## Sb3AsS6 [Pmc21, #26]
r2SCAN with spin–orbit coupling results
spin splitting of the valence band: 4 meV
energy separation of the spin-split conduction bands: 8 meV
spin-splitting coefficient α for conduction electrons: 0.19 eV Å

## ilmenite-type lithium metaarsenate [R-3, #148]
r2SCAN with spin–orbit coupling results
spin splitting of the valence band: 0.00 meV
valence-band spin-splitting coefficient α: 0.00 eV Å
energy separation of the spin-split conduction bands: 0.00 meV
spin-splitting coefficient α for conduction electrons: 0.00 eV Å